Computed values

MgNiTi2O6 (space group R3) by r2SCAN+U => heat of formation -2.87 eV per atom
rhombohedral CoWCl5 (space group R3m, no. 160) by r2SCAN+U => crystallographic density Dx 3.35 g/cm³, energy relative to the most stable decomposition products 71 meV/atom
orthorhombic YPtSi (space group Pnma, no. 62) by r2SCAN => signed spin polarisation of the current (majority +, minority −) 0.0 %
monoclinic CrF2 (chromium(II) fluoride) (space group P21/c, no. 14) by r2SCAN => heat of formation -2.70 eV per atom; vs lab value: formation enthalpy = -778.2 kJ/mol, or -2.689 eV/atom (298 K)
Th2Zn17-type Th2Co17 by r2SCAN => maximum magnetic moment on an individual atom 1.91 μ_B, magnetic polarization J 1.27 T, absolute value of the spin polarization at EF 69 %, energy gain of the FM state over the most stable alternative spin configuration 95 meV per magnetic atom; vs lab value: saturation moment per atom = 1.27 μB (Th2Zn17 type, 0 K)
hexagonal Th3NiIr2Ga3 (space group P-62m, no. 189) by r2SCAN => net magnetization 0.00 μB per atom
hexagonal gadolinium oxide (space group P-3m1, no. 164) by HSE06 => net magnetization 0.00 μB per atom
tetragonal Li2BeGeO4 (space group I-42m, no. 121) by r2SCAN => V/N 9.1 Å³ per atom
triclinic Sr2P2PoS5 (space group P-1, no. 2) by r2SCAN => crystallographic density Dx 3.86 g/cm³, energy relative to the most stable decomposition products 67 meV/atom, E_coh 3.91 eV per atom
rhombohedral CuScO3 (space group R3c, no. 161) by r2SCAN => net magnetization 0.00 μB per atom
trigonal CaMg3I8 (space group P-3m1, no. 164) by HSE06 => calculated bandgap energy 4.28 eV
orthorhombic BaAgScTe3 (space group Cmcm, no. 63) by HSEsol => net magnetization 0.00 μB per atom
NbFeBe4 (space group Cmmm) by r2SCAN => heat of formation -0.14 eV per atom
half-Heusler TiPdSn by r2SCAN => net magnetization 0.00 μB per atom
tetragonal ordered Fe3Ge0.5Si0.5 (space group P4/mmm, no. 123) by r2SCAN => maximum magnetic moment on an individual atom 2.74 μ_B, magnetic polarization J 1.35 T
TaWSe4 (space group Pmma) by r2SCAN+rVV10 => heat of formation -0.76 eV per atom
Ta2MoC3 (space group P-3m1) by r2SCAN => N_C,p(EF) 0.073 per eV per atom of any kind
orthorhombic Re2FeB (space group Cmcm, no. 63) by r2SCAN => heat of formation -0.14 eV per atom
orthorhombic Cs2Hg3Se4 (space group Ibam, no. 72) by r2SCAN+rVV10 => heat of formation -0.75 eV per atom
orthorhombic EuInBS4 (space group Ama2, no. 40) by r2SCAN+rVV10 => maximum magnetic moment on an individual atom 6.79 μ_B, magnetic polarization J 0.00 T, energy gain of the FM state over the most stable alternative spin configuration -2 meV per magnetic atom
tetragonal Na2ZnGeO4 (space group I-42m, no. 121) by r2SCAN => calculated smallest direct band-gap energy Eg,dir 3.05 eV
tetragonal Tl2MnCl5 (space group P4/mmm, no. 123) by r2SCAN+U => maximum magnetic moment on an individual atom 3.75 μ_B, magnetic polarization J 0.00 T, energy gain of the FM state over the most stable alternative spin configuration -59 meV per magnetic atom
Na2ZnGeS4 (space group Pc) by r2SCAN+rVV10 => heat of formation -0.97 eV per atom
tetragonal MnFeF6 (space group P-421m, no. 113) by r2SCAN+U => maximum magnetic moment on an individual atom 4.06 μ_B, magnetic polarization J 0.00 T, energy gain of the FM state over the most stable alternative spin configuration -48 meV per magnetic atom
orthorhombic NaNi3O4 (space group Immm, no. 71) by r2SCAN+U => V/N 9.3 Å³ per atom
trigonal KAgPtF6 (space group P3m1, no. 156) by HSE06 => calculated smallest direct band-gap energy Eg,dir 4.58 eV
monoclinic NiCoO(PO4) (space group C2/c, no. 15) by r2SCAN+U => crystallographic density Dx 4.50 g/cm³
monoclinic CuMnF6 (space group P2/c, no. 13) by r2SCAN => net magnetization 0.00 μB per atom
rhombohedral K4BeSb2 (space group R-3m, no. 166) by r2SCAN => V/N 40.6 Å³ per atom
tetragonal MgBeO2 (space group I-42d, no. 122) by r2SCAN => net magnetization 0.00 μB per atom
Mn3Fe2B2 (space group C2/c) by r2SCAN => net magnetization 1.87 μB per atom
NaLi3Cl4 (space group R-3m) by HSEsol => calculated smallest direct band-gap energy Eg,dir 7.21 eV, crystallographic density Dx 2.21 g/cm³, energy relative to the most stable decomposition products 12 meV/atom